Computed values

Q: What does PET-MAD, in a cluster expansion on structures that the potential relaxed and DFT didn't give for RhSbAs (space group P21/c) (pair: As Sb) (remark: or higher)?
A: The T for full site disorder (MLIP-based CE) is 4000 K.